Computed values

| compound | method | remark | work of separation (WoS) [J/m²] |
|---|---|---|---|
| tetragonal Co2B(110)/orthorhombic MoO3(100) interface | r2SCAN+rVV10 | this method failed a lab check: work of separation | 1.96 |